DFT results

Task: estimate the PET-MAD-S 1.6 (machine-learned potential) result for the (010) surface of scandium indium aluminum nitride (Sc2InAlN4) in C2/m (7.9 Å thick).
Answer: specific surface energy 2.54 J m-2

Task: estimate the DFT (PBE) result for As4FeLi4Mn3O16 in Pm (remark: not the ground state).
Answer: cell volume per atom 11.9 Å3/atom

Task: estimate the SCAN result for KTlTiF6 in P3m1.
Answer: calculated bandgap 3.92 eV

Q: What does AM05 give for the (100) surface of LiBeAs in P4/nmm (5.6 Å film)?
A: The ionization potential is 4.24 eV.